At the hybrid DFT (HSE06) level, the complex formed by a substitutional B impurity at the Ge site and H at an interstitial site in zincblende Si0.5Ge0.5 (an ordered alloy, charge -1, spin 1/2, about C3v symmetry, nucleus: Si with 1 B at 2.05 Å and 3 Ge at 2.40 to 2.44 Å, 4.05 Å from the atom with the most spin, mean of 3 alike) (remark: this charge is never the stable one; probably depends on the cell's size) shows a net unpaired spin inside the atomic Voronoi polyhedron of 0.010 electrons, a Ns↑ − Ns↓ in the atom's PAW sphere of -0.001 electrons and a d-orbital spin population in the atom's PAW sphere of 0.002 electrons. At the PBEsol on HSE06 geometries level, the complex formed by Al at a substitutional site and Pt at a substitutional site in Si (charge 0, spin 1/2, about C1 symmetry, nucleus: Si with 4 Si at 2.35 to 2.36 Å, 3.78 Å from the atom with the most spin) shows a net unpaired spin inside the atomic Voronoi polyhedron of 0.025 electrons. According to DD-PBE0 on HSE06 geometries, a substitutional Y impurity at the Si site in low quartz (O2Si) (charge +1, spin 1, about C1 symmetry, nucleus: Si with 4 O at 1.60 to 1.66 Å, 1.66 Å from the atom with the most spin) (remark: a lower, rearranged state exists) has a net unpaired spin inside the atomic Voronoi polyhedron of 0.003 electrons. According to hybrid DFT (HSE06), interstitial Ta in monoclinic HfO2 [P21/c] (charge -2, spin 1/2, about C1 symmetry, nucleus: Hf with 7 O at 2.03 to 2.24 Å, 5.23 Å from the atom with the most spin) (remark: this charge is never the stable one) has a net unpaired spin inside the atomic Voronoi polyhedron of 0.014 electrons, a Ns↑ − Ns↓ in the atom's PAW sphere of 0.001 electrons, a PAW-sphere p spin population of the atom of 0.001 electrons and a d-orbital spin population in the atom's PAW sphere of 0.013 electrons. According to hybrid DFT (HSE06), the complex formed by an As vacancy and a Ga vacancy in AsGa (charge -1, spin 1/2, about Cs symmetry, nucleus: Ga with 3 As at 2.40 to 2.41 Å, 4.24 Å from the atom with the most spin, mean of 2 alike) (remark: this charge is never the stable one) has a net unpaired spin inside the atomic Voronoi polyhedron of 0.088 electrons, a Ns↑ − Ns↓ in the atom's PAW sphere of 0.002 electrons, a PAW-sphere p spin population of the atom of 0.032 electrons and a d-orbital spin population in the atom's PAW sphere of 0.001 electrons. At the DD-PBE0 on HSE06 geometries level, a substitutional Y impurity at the Si site in beta-N4Si3 (charge +1, spin 1, about Cs symmetry, nucleus: Si with 4 N at 1.73 to 1.75 Å, 3.32 Å from the atom with the most spin, mean of 2 alike) shows a net unpaired spin inside the atomic Voronoi polyhedron of 0.000 electrons. At the DD-PBE0 on HSE06 geometries level, a substitutional Fe impurity at the Ti site in anatase O2Ti [I41/amd, tetragonal] (charge 0, spin 2, about D2d symmetry, nucleus: Fe with 6 O at 1.83 to 1.98 Å, part of the defect and with the most spin) shows a net unpaired spin inside the atomic Voronoi polyhedron of 3.453 electrons. At the PBEsol on HSE06 geometries level, the complex formed by N at an interstitial site and N at an interstitial site in 4H-CSi [P63mc, hexagonal] (4H polytype, charge +1, spin 1/2, about C1 symmetry, nucleus: Si with 2 N at 1.67 to 1.73 Å and 3 C at 1.79 to 2.24 Å, 1.67 Å from the atom with the most spin) (remark: this charge is never the stable one) shows a net unpaired spin inside the atomic Voronoi polyhedron of 0.012 electrons. According to PBEsol on HSE06 geometries, an O vacancy in ordered Hf0.5Zr0.5O2 [Pc, monoclinic] (polar orthorhombic phase, Hf and Zr in alternate (001) planes, charge -1, spin 1/2, on the O site with 2 Hf and 2 Zr at a mean 2.19 Å, about C1 symmetry, nucleus: Hf with 6 O at 2.05 to 2.21 Å, 3.26 Å from the atom with the most spin) has a net unpaired spin inside the atomic Voronoi polyhedron of 0.083 electrons. According to hybrid DFT (HSE06), a substitutional Cl impurity at the N site in AlN (charge -1, spin 1/2, about Cs symmetry, nucleus: Cl with 4 Al at 2.10 to 2.36 Å, part of the defect, 2.31 Å from the atom with the most spin) has a net unpaired spin inside the atomic Voronoi polyhedron of 0.071 electrons, a PAW-sphere p spin population of the atom of 0.023 electrons and a d-orbital spin population in the atom's PAW sphere of 0.017 electrons. At the DD-PBE0 on HSE06 geometries level, Mn on Ga's site in beta-Ga2O3 [C2/m] (charge +1, spin 3/2, on the Ga site with 6 O at a mean 2.00 Å, about Cs symmetry, nucleus: Mn with 6 O at 1.87 to 1.97 Å, part of the defect and with the most spin) shows a net unpaired spin inside the atomic Voronoi polyhedron of 2.997 electrons. According to PBEsol on HSE06 geometries, the complex formed by an O vacancy and an O vacancy in C-type O3Y2 (charge -1, spin 1/2, about C2 symmetry, nucleus: Y with 5 O at 2.28 to 2.31 Å, 3.96 Å from the atom with the most spin, mean of 2 alike) has a net unpaired spin inside the atomic Voronoi polyhedron of 0.106 electrons.